Computed values

At the DFT-r2SCAN level, SnCdS$_{2}$ (#164) shows a single-crystal elastic constant C13 of 45.82 GPa, a single-crystal elastic constant C33 of 141.0 GPa, a single-crystal elastic constant C44 of 25.30 GPa, a Poisson's ratio ν$_{H}$ in the Hill approximation of 0.328, a polycrystalline longitudinal sound velocity of 4.403 km s⁻¹ and an isotropic aggregate V$_{S}$ of 2.228 km s⁻¹.

According to DFT-PBEsol, ZrZn$_{2}$Sb (#119) has a single-crystal elastic constant C13 of 56.55 GPa, a single-crystal elastic constant C33 of 201.1 GPa, a single-crystal elastic constant C44 of 72.95 GPa, a Poisson's ratio ν$_{H}$ in the Hill approximation of 0.238, a polycrystalline longitudinal sound velocity of 4.954 km s⁻¹ and an isotropic aggregate V$_{S}$ of 2.904 km s⁻¹.

According to DFT-PBEsol, Rb$_{4}$NaInLi$_{2}$Te$_{4}$ (#121) has a single-crystal elastic constant C13 of 14.30 GPa, a single-crystal elastic constant C33 of 25.50 GPa, a single-crystal elastic constant C44 of 2.69 GPa, a Poisson's ratio ν$_{H}$ in the Hill approximation of 0.408 and a polycrystalline longitudinal sound velocity of 2.407 km s⁻¹.

According to DFT-HSE06, BaRhO$_{6}$Br (#149) has a single-crystal elastic constant C13 of 55.35 GPa, a single-crystal elastic constant C33 of 142.5 GPa, a single-crystal elastic constant C44 of 35.94 GPa, a Poisson's ratio ν$_{H}$ in the Hill approximation of 0.318, a polycrystalline longitudinal sound velocity of 5.620 km s⁻¹ and an isotropic aggregate V$_{S}$ of 2.905 km s⁻¹.

According to DFT-PBEsol, MgTiBr$_{6}$ (#148) has a single-crystal elastic constant C13 of 17.01 GPa, a single-crystal elastic constant C33 of 58.00 GPa, a single-crystal elastic constant C44 of 20.73 GPa, a Poisson's ratio ν$_{H}$ in the Hill approximation of 0.213, a polycrystalline longitudinal sound velocity of 3.366 km s⁻¹ and an isotropic aggregate V$_{S}$ of 2.032 km s⁻¹.

According to DFT-r2SCAN, PbZrN2 (R-3m) has a single-crystal elastic constant C13 of 77.85 GPa, a single-crystal elastic constant C33 of 317.5 GPa, a single-crystal elastic constant C44 of 76.02 GPa, a Poisson's ratio ν$_{H}$ in the Hill approximation of 0.244, a polycrystalline longitudinal sound velocity of 5.617 km s⁻¹ and an isotropic aggregate V$_{S}$ of 3.268 km s⁻¹.

At the DFT-r2SCAN level, MnIr$_{8}$ (#139) shows a single-crystal elastic constant C13 of 222.2 GPa, a single-crystal elastic constant C33 of 547.4 GPa, a single-crystal elastic constant C44 of 250.0 GPa, a highest spin moment of any atom of 3.382 μ_B, a Poisson's ratio ν$_{H}$ in the Hill approximation of 0.236 and a polycrystalline longitudinal sound velocity of 5.412 km s⁻¹.

According to DFT-PBEsol, NbPt2Co (P4/mmm) has a single-crystal elastic constant C13 of 200.3 GPa, a single-crystal elastic constant C33 of 421.5 GPa, a single-crystal elastic constant C44 of 153.2 GPa, a Poisson's ratio ν$_{H}$ in the Hill approximation of 0.287, a polycrystalline longitudinal sound velocity of 5.383 km s⁻¹ and an isotropic aggregate V$_{S}$ of 2.944 km s⁻¹.

At the DFT-r2SCAN level, Ba$_{2}$MgS$_{3}$ (#164) shows a single-crystal elastic constant C13 of 37.15 GPa, a single-crystal elastic constant C33 of 92.86 GPa, a single-crystal elastic constant C44 of 33.15 GPa, a Poisson's ratio ν$_{H}$ in the Hill approximation of 0.326, a polycrystalline longitudinal sound velocity of 4.442 km s⁻¹ and an isotropic aggregate V$_{S}$ of 2.259 km s⁻¹.

At the DFT-PBEsol level, Cr$_{5}$Rh (#123) (remark: doubtful) shows a single-crystal elastic constant C13 of 183.5 GPa, a single-crystal elastic constant C33 of 383.9 GPa, a single-crystal elastic constant C44 of 109.8 GPa, a highest spin moment of any atom of 0.995 μ_B, a Poisson's ratio ν$_{H}$ in the Hill approximation of 0.287 and a polycrystalline longitudinal sound velocity of 6.513 km s⁻¹.

At the WC level, InAl2 (P-3m1) shows a single-crystal elastic constant C13 of 40.59 GPa, a single-crystal elastic constant C33 of 78.58 GPa, a single-crystal elastic constant C44 of 1.91 GPa and a Poisson's ratio ν$_{H}$ in the Hill approximation of 0.443.

According to DFT-r2SCAN, Ca3STe2 (P-3m1) has a single-crystal elastic constant C13 of 29.30 GPa, a single-crystal elastic constant C33 of 78.19 GPa, a single-crystal elastic constant C44 of 36.55 GPa, a Poisson's ratio ν$_{H}$ in the Hill approximation of 0.229, a polycrystalline longitudinal sound velocity of 4.702 km s⁻¹ and an isotropic aggregate V$_{S}$ of 2.788 km s⁻¹.

At the DFT-PBEsol level, Hf$_{2}$TaMn$_{3}$ (#166) shows a single-crystal elastic constant C13 of 147.7 GPa, a single-crystal elastic constant C33 of 318.4 GPa, a single-crystal elastic constant C44 of 57.33 GPa, a highest spin moment of any atom of 0.798 μ_B, a Poisson's ratio ν$_{H}$ in the Hill approximation of 0.353 and a polycrystalline longitudinal sound velocity of 4.620 km s⁻¹.

According to DFT-PBEsol, Ca$_{2}$AuO$_{2}$I (#166) has a single-crystal elastic constant C13 of 32.35 GPa, a single-crystal elastic constant C33 of 106.2 GPa, a single-crystal elastic constant C44 of 16.33 GPa, a Poisson's ratio ν$_{H}$ in the Hill approximation of 0.325, a polycrystalline longitudinal sound velocity of 3.929 km s⁻¹ and an isotropic aggregate V$_{S}$ of 2.000 km s⁻¹.

At the rev-vdW-DF2 level, LaFI$_{2}$ (#160) shows a single-crystal elastic constant C13 of 7.89 GPa, a single-crystal elastic constant C33 of 27.19 GPa, a single-crystal elastic constant C44 of 6.43 GPa and a Poisson's ratio ν$_{H}$ in the Hill approximation of 0.282.

According to vdW-DF2, ZrNb$_{2}$Mn (#123) has a single-crystal elastic constant C13 of 119.2 GPa, a single-crystal elastic constant C33 of 162.6 GPa, a single-crystal elastic constant C44 of 51.88 GPa, a Poisson's ratio ν$_{H}$ in the Hill approximation of 0.376, a polycrystalline longitudinal sound velocity of 5.089 km s⁻¹ and an isotropic aggregate V$_{S}$ of 2.270 km s⁻¹.